DFT results

Crystal; System; Theory; Remark; Result
a free-standing (001) film of 6 cation layers cut from polar orthorhombic (Pca21) HfO2; polar axis c, with 1 × (3 O replaced by 2 N) on each face per 26 Å² cell, faces named by its polarization as cut; r2SCAN+rVV10; "not checked against measurements; the film left that phase as it relaxed, and what it became depends on the search"; "half the slab's total excess 2D stress along the 5.01 Å lattice vector (tensile positive) -4.44 N/m; excess in-plane normal force per unit width per face perpendicular to the 5.01 Å cell edge (positive in tension) 0.59 N/m; absolute excess shear stress per surface along the 5.01 Å lattice vector 0.88 N/m"
gas-phase reaction SiH2Cl2 + HI → SiHCl2I + H2; -; CCSD(T)//ωB97X-D3(BJ); -; molar reaction enthalpy Δ_rH at T = 298 K -61.6 kJ mol⁻¹
hexagonal GaN; pair made of Sn at the Ga position and a N vacancy, spin-polarized, total moment 0 μB at charge state +2 and 1 μB at charge state +1; HISS; this method missed its lab check; "trap level E_t − E_v (+2/+1) 3.00 eV; trap depth E_c − E_t (+2/+1) 1.06 eV"
gaseous SiS2; name: silicon disulfide; binary-encounter-Bethe (BEB) theory on Hartree-Fock orbitals with an ωB97M-V threshold; not checked against measurements; "electron-impact TICS at 100 eV 9.27 Å²; electron-impact TICS at 200 eV 6.83 Å²; electron-impact TICS at 500 eV 3.77 Å²; electron-impact TICS at 1000 eV 2.23 Å²"
gas-phase dissociative electron attachment e⁻ + TiCp(OMe)2 → Ti(OMe)2 + Cp⁻; -; B2GP-PLYP-D3(BJ)//ωB97X-D3(BJ); not checked against measurements; thermochemical onset at 0 K 2.25 eV
2×1-reconstructed Si0.5Ge0.5(100) surface, one F per dimer atom; "etch step (*Ge)SiF3 + H(g) → *Ge• + SiHF3(g) (H• breaking the last Si-Ge back bond, from the Si side; once the site has reacted with 2 F2), 1.22 nm² cell, Si site starting with 1.56, 1.59 and 1.59 Å bonds to F and one 2.36 Å bond to Ge"; RPBE//r2SCAN+rVV10; "not checked against measurements; one random arrangement of the alloy"; "E_ads before reaction (negative = bound) 0.08 eV; reaction energy from the separated reactants to the separated products -2.61 eV"
hydroxylated ZrO2(-111) in the monoclinic phase, with 4.5 bridging OH/nm²; reaction O-H* + MoCp2H2 → O-MoH2(C5H5)* + CpH (MoCp2H2 = bis(cyclopentadienyl)dihydridomolybdenum), A = 1.33 nm², P = 10 Pa; transition-state theory on optB88-vdW//r2SCAN+rVV10; "r2SCAN+rVV10 missed its lab check on sticking probabilities; includes a rearrangement of the surface"; "E_a(from adsorbed state, 250 °C) in the Arrhenius rate law 1.40 eV; lg(k/s⁻¹) for the reaction starting from the adsorbed state, 250 °C -0.8"
amorphous In-Zn oxide (In:Zn = 2:1); "O atom (neighbours Zn at 2.05 Å (which has 4 O), In at 2.10 Å (5 O), In at 2.30 Å (6 O), In at 2.35 Å (6 O); 3.59 Å from the defect) at interstitial H (charge -1; as H on metal; nearest metals Zn at 1.6 Å, Zn at 1.7 Å, In at 3.0 Å, Zn at 3.3 Å and In at 3.4 Å)"; HSE06 on r2SCAN geometries; "such values missed their lab check; a learned potential made the glass; usually not the lowest form at this charge"; "¹⁷O C_Q -4.59 MHz; asymmetry parameter η of the electric field gradient tensor 0.53"